Computed values

monoclinic PtRb2I4Cl2 [C2/m, #12]
functional: r2SCAN+rVV10
magnitude of the I quadrupole coupling constant: 1349 MHz
highest I NQR frequency: 405 MHz
principal component of the electric field gradient at the chlorine site: 26.7 ×10²¹ V/m²
asymmetry parameter η of the Cl EFG tensor: 0.01
magnitude of the Cl quadrupole coupling constant: 52.7 MHz
highest Cl NQR frequency: 26.4 MHz

orthorhombic Ti6O2N [Pnnm, #58]
functional: DFT (r2SCAN)
magnitude of the N quadrupole coupling constant: 0.162 MHz
highest N NQR frequency: 0.157 MHz

tetragonal PtBaSb [I41md, #109]
functional: r2SCAN+rVV10
magnitude of the Sb quadrupole coupling constant: 140 MHz
highest Sb NQR frequency: 41.2 MHz

rhombohedral RuNi2Sc4 [R-3m, #166]
functional: DFT (r2SCAN)
magnitude of the Ru quadrupole coupling constant: 7.22 MHz
highest Ru NQR frequency: 2.17 MHz

monoclinic Fe2RbCsI8 [C2/m, #12]
functional: r2SCAN+U+rVV10
magnitude of the Rb quadrupole coupling constant: 11.4 MHz
highest Rb NQR frequency: 6.26 MHz
principal component of the electric field gradient at the iron site: -1.21 ×10²¹ V/m²
asymmetry parameter η of the Fe EFG tensor: 0.76

triclinic C26H24Cl2CoN8O10S2 [P-1, #2]
functional: r2SCAN+rVV10
magnitude of the S quadrupole coupling constant: 24.9 MHz
highest S NQR frequency: 12.9 MHz
principal component of the electric field gradient at the chlorine site: 1.13 ×10²¹ V/m²
asymmetry parameter η of the Cl EFG tensor: 0.23
magnitude of the Cl quadrupole coupling constant: 2.22 MHz
highest Cl NQR frequency: 1.12 MHz

ScMgAu2Ga2 [P-3m1]
functional: DFT (r2SCAN)
magnitude of the Mg quadrupole coupling constant: 3.26 MHz
highest Mg NQR frequency: 0.978 MHz
principal component of the electric field gradient at the gallium site: 14.2 ×10²¹ V/m²
asymmetry parameter η of the Ga EFG tensor: 0.00
magnitude of the Ga quadrupole coupling constant: 58.8 MHz
highest Ga NQR frequency: 29.4 MHz

tetragonal SnIn4ZrMg2 [I4/mmm, #139]
functional: DFT (r2SCAN)
magnitude of the Zr quadrupole coupling constant: 3.91 MHz
highest Zr NQR frequency: 1.17 MHz
principal component of the electric field gradient at the indium site: -13.9 ×10²¹ V/m²
asymmetry parameter η of the In EFG tensor: 0.11
magnitude of the In quadrupole coupling constant: 259 MHz
highest In NQR frequency: 43.2 MHz

tetragonal Al2PtPdCa [P4/nmm, #129]
functional: DFT (r2SCAN)
magnitude of the Pd quadrupole coupling constant: 122 MHz
highest Pd NQR frequency: 36.6 MHz

orthorhombic WCaBa2N4 [Pmmn, #59]
functional: DFT (r2SCAN)
magnitude of the Ca quadrupole coupling constant: 3.62 MHz
highest Ca NQR frequency: 0.768 MHz
principal component of the electric field gradient at the tungsten site: -16.2 ×10²¹ V/m²
asymmetry parameter η of the W EFG tensor: 0.22

monoclinic VTaCa2O6 [P21/c, #14]
functional: r2SCAN+U
magnitude of the Ta quadrupole coupling constant: 815 MHz
highest Ta NQR frequency: 166 MHz
principal component of the electric field gradient at the vanadium site: -8.98 ×10²¹ V/m²
asymmetry parameter η of the V EFG tensor: 0.18
magnitude of the V quadrupole coupling constant: 11.3 MHz
highest V NQR frequency: 2.41 MHz

orthorhombic SO2 [Aea2, #41]
functional: r2SCAN+rVV10
magnitude of the O quadrupole coupling constant: 6.81 MHz
highest O NQR frequency: 2.04 MHz